Computed values

| Formula | Case | Functional | Remark | Surface density of contacts between the film's Sc and the electrode's Ru [per nm²] | Shortest Sc(film)–Ru(electrode) distance [angstrom] | Mean separation of film Sc and electrode Ru atoms in contact across the interface [angstrom] |
|---|---|---|---|---|---|---|
| a shorted capacitor of wurtzite Al0.67Sc0.33N (0001) between Ru(0001) electrodes | 8 cation planes thick, ordered alloy with zigzag chains of the rarer cation, hcp Ru strained to fit the film, abrupt single-domain model, with 1/3 N added for each outermost cation at its top interface, polarized toward the top interface, at the interface that the polarization points away from | r²SCAN+rVV10 | not checked against measurements | 13.3 | 2.69 | 3.13 |